Calculated properties

A sheet of ZrSe$_2$ (+6% in-plane uniaxial strain perpendicular to the shortest lattice vector, other dimensions fixed) was studied in HSE06@PBE, where its calculated band-gap energy equals 1.40 eV.

orthorhombic SnSi$_2$ (Imma, #74) (at 3 GPa) was studied in rSCAN, where its calculated band-gap energy equals 0.00 eV.

Within HSE06@PBE, a sheet of GaSe is found to have a calculated band-gap energy of 2.80 eV.

Within PBE, a sheet of Nb$_2$VTaS$_8$ (in-plane ε$_{xx}$ = ε$_{yy}$ = +1.2%) is found to have a calculated band-gap energy of 0.00 eV.

Within rev-vdW-DF2, orthorhombic Zr$_2$LaNaO$_6$ (Pmma, #51) is found to have a calculated band-gap energy of 3.61 eV.

hexagonal ordered W$_{0.25}$Mo$_{0.75}$S$_2$ (P-6m2, #187) was studied in HSE06@PBE, where its calculated band-gap energy equals 1.27 eV.

Within HSE06@PBE, monoclinic AlGa$_5$In$_2$N$_8$ (Cm, #8) (biaxial ε$_∥$ = +4.5%, (100) plane) is found to have a calculated band-gap energy of 2.03 eV.

Within HSE06@PBE, Al3NO3 (R-3m) (+1% uniaxial strain along [0001]) is found to have a calculated band-gap energy of 5.74 eV.

hexagonal Ti$_5$Zr (P-6m2, #187) (+1% [11-20] uniaxial strain) was studied in LDA, where its calculated band-gap energy equals 0.00 eV.

Within PBEsol, tetragonal Mo$_5$Ti (P4/mmm, #123) (+2% strain along [100], no Poisson relaxation) is found to have a calculated band-gap energy of 0.00 eV.

Within PBEsol, ZnGeSn2N4 (I-4) (-1.6% biaxial strain in the (001) plane) is found to have a calculated band-gap energy of 0.00 eV.

Within PBE, tetragonal Ga$_2$PdPt (P4/mmm, #123) (cell parameters taken from PtNiGa$_2$) is found to have a calculated band-gap energy of 0.00 eV.